compound; system; theory; remark; result
GaN(10-10) bearing one F on each top Ga and one H on each top N, with 2.0 × 10¹⁴ N cm⁻² replaced by 3 F each; reaction N(surface) + 3/2 F2(g) → 3 F(surface) + 1/2 N2(g), 0.99 nm² surface cell; r²SCAN+rVV10; "not checked against measurements; a rebuilt layer, which a real surface needn't reach"; mean energy change of the reaction on going from zero to this coverage -9.03 eV
bare (110) facet of RuO2; "etch step *OH + *OH → *O + H2O(g) (H2O forming from OH and a neighbouring OH; once the site has reacted with 2 HCl), 1.18 nm² surface cell"; transition-state theory on rev-vdW-DF2//r²SCAN+rVV10; "not checked against measurements; its electronic state is in doubt; r2SCAN+rVV10's magnetism here may be an artefact; the initial surface may have a lower form; the products lie above the transition state"; "lg(k/s⁻¹) for passage over the barrier at 25 °C -18.7; lg(k/s⁻¹) for passage over the barrier at 250 °C -4.7; lg(k/s⁻¹) for passage over the barrier at 600 °C 2.7"
Si(100) slab with N surface coverage of 13.5 atoms per square nanometre, built from the bare p(2×2) surface with buckled dimers; reaction N(g) → N(surface), 1.18 nm² surface cell; HSE06//r²SCAN+rVV10; "r2SCAN+rVV10 missed its lab check on metals; a rebuilt layer, which a real surface needn't reach"; mean energy change of the reaction on going from zero to this coverage -6.39 eV
amorphous 1:2:1 indium-gallium-zinc oxide; "O atom (bonded to 2 Ga and 1 Zn; 2.64 Å from the defect) at an O vacancy holding two H (charge 0; as two H on metals; the missing O was bonded to 2 In, 1 Ga and 1 Zn; nearest metals Zn at 2.1 Å, In at 2.2 Å, Ga at 2.3 Å, In at 2.4 Å and In at 3.3 Å)"; DFT (r2SCAN); "such values missed their lab check; a learned potential made the glass"; "¹⁷O C_Q 6.09 MHz; electric-field-gradient (EFG) asymmetry η 0.57"
amorphous In-Ga-Zn oxide (In:Ga:Zn = 5:1:3); Ga atom (bonded to 4 O at 1.79 to 1.87 Å), defect-free, quenched sample 5; LAK on r²SCAN geometries; "such values missed their lab check; a learned potential made the glass"; ⁷¹Ga quadrupolar coupling constant C_Q 7.9 MHz
(100) crystal face of the δ form of ZnCl2; ligand transfer Cl* + Zn(C2H5)2 → C2H5* + ZnCl(C2H5), which hands C2H5 to a top Zn atom (originally bonded to 4 Cl), 1.82 nm² surface cell; HSE06-D3(BJ)//r²SCAN+rVV10; "r2SCAN+rVV10 missed its lab check on barriers; a lower path may exist; the saddle may be that of another motion"; "E_a from the adsorbed state 0.77 eV; E_TS relative to the separated reactants 0.17 eV; reverse activation barrier relative to an intermediate 0.18 eV; maximum energy climb along the path through desorption, from any state to a later one 1.16 eV"
SiH3Cl* ⟶ SiH3* + Cl* on a 3.4 nm⁻² EtCp-precovered, Si-terminated CoSi2(111) surface; surface cell area 1.49 nm²; optB88-vdW//rev-vdW-DF2; "the same calculation in rev-vdW-DF2 missed its lab check on clean surfaces' barriers; the layer rearranges into a lower form than its reference; the surface itself rearranges; the layer has a lower arrangement that the search missed; no saddle, and the path may rise further"; highest energy on the proposed pathway, referenced to products adsorbed on separate slabs 2.59 eV
Mo(NH2)(PF3) on Mo/N-terminated β-Mo2N(001); -; rev-vdW-DF2; some starts fell apart, so it may be short-lived; "shortest interfacial P–Mo bond, adsorbate P to surface Mo 2.24 angstrom; molybdenum–fluorine bond length in the adsorbate 2.25 angstrom; molybdenum–phosphorus bond length in the adsorbate 2.72 angstrom"
h-BN-like bulk Al0.67Sc0.33N (layers kept flat) with 8.33% cation-site Ti and 8.33% anion-site C substitution; relaxed lattice parameters and positions (zero stress), one Al28Sc16Ti4C4N44 SQS, no configurational averaging; HSE06 on r²SCAN+rVV10 geometries; not checked against measurements; "E_VBM − E_VBM(wurtzite), aligned at the anions 0.96 eV; ΔCBM vs. wurtzite, anion alignment -0.70 eV"
the gas-phase dissociative electron attachment e⁻ + WF2Cl4 → WFCl4 + F⁻; -; CCSD(T)//ωB97X-D3(BJ); "not checked against measurements; some of this molecule's thresholds have a large triples correction"; thermochemical threshold at 0 K 0.55 eV
the aqueous oxidation of the Si-Ge bond of Si(OH)3-Ge(SiH3)3 (a cluster model of SiGe) by H2O2; 3 further explicit waters, etchant at 1 mol/L, multistep oxidation; ωB97M-V/SMD//B3LYP-D4; "this method missed its lab check; the change with temperature is unreliable; ωB97M-V's barriers for Ge and SiGe are far above those from measured etch rates"; "ΔG‡(80 °C, largest rise from reactants or any earlier minimum) 98.1 kJ/mol; log10 of the per-bond transition state theory rate in s⁻¹ at 80 °C in 1 M etchant -1.6"
amorphous SiO2 with 4.1 OH per nm²; "reaction O-H* + O-Al(OMe)2* → (O)2Al(OMe)* + MeOH (later ligand exchange; following O-H* + Al(OMe)3 → O-Al(OMe)2* + MeOH; the grafted Al is bonded to one O and one OH of the surface), 1.45 nm² cell"; transition-state theory on HSE06-D3(BJ)//r²SCAN+rVV10 with a CCSD(T) cluster correction; "r2SCAN+rVV10 missed its lab check on barriers; one patch of a glass that a learned potential made; the products lie above the transition state"; "lg(k/s⁻¹) for passage through the transition state at 100 °C 11.6; lg(k/s⁻¹) for passage through the transition state at 200 °C 11.9; lg(k/s⁻¹) for passage through the transition state at 300 °C 12.1"